We ran r2SCAN+rVV10 with HSE06 band edges on TiAl3(101) deposited on Cu2CdSiS4(010) (remark: this method failed a lab check: a barrier's change between two metals on one substrate) and found that its Schottky barrier to the conduction band is 1.09 eV and its Schottky barrier to the valence band is 1.27 eV.

We ran r2SCAN+rVV10 with HSE06 band edges on YPt3(110) deposited on CaB2O4(001) (remark: this method failed a lab check: a barrier's change between two metals on one substrate) and found that its Schottky barrier to the conduction band is 3.06 eV and its Schottky barrier to the valence band is 4.16 eV.

When a VN(100) contact to MoSe2 monolayer is calculated with r2SCAN+rVV10 with HSE06 band edges (remark: this method failed a lab check: a barrier's change between two contacts, against spectra), the Schottky barrier to the conduction band is 0.348 eV and the Schottky barrier to the valence band is 1.46 eV.

We ran r2SCAN+rVV10 with HSE06 band edges on MnPt(001) deposited on PbZrO3(001) (remark: this method failed a lab check: a barrier's change between two metals on one substrate) and found that its Schottky barrier to the conduction band is -0.193 eV and its Schottky barrier to the valence band is 3.73 eV.

We ran r2SCAN+rVV10 with HSE06 band edges on Pd3B(001) deposited on InSb(110) (remark: this method failed a lab check: a barrier's change between two metals on one substrate) and found that its Schottky barrier to the conduction band is -0.0236 eV and its Schottky barrier to the valence band is 0.240 eV.

We ran r2SCAN with HSE06 band edges on a Pd/BeTe(001) Schottky junction (remark: this method failed a lab check: a barrier's change between two contacts on one III–V crystal; this method failed a lab check: a barrier's change between two nitrides or other such compounds on Si or Ge) and found that its Schottky barrier to the conduction band is 1.95 eV and its Schottky barrier to the valence band is 0.459 eV.

When IrO2(110) deposited on Mg2Sn(110) is calculated with r2SCAN+rVV10 with HSE06 band edges (remark: this method failed a lab check: a barrier's change between two metals on one substrate), the Schottky barrier to the conduction band is -0.111 eV and the Schottky barrier to the valence band is 0.152 eV.

We ran r2SCAN+rVV10 with HSE06 band edges on Im-3m Ta(110) on P212121 ZnO2H2(001) (remark: this method failed a lab check: a barrier's change between two metals on one substrate) and found that its Schottky barrier to the conduction band is 0.998 eV and its Schottky barrier to the valence band is 3.93 eV.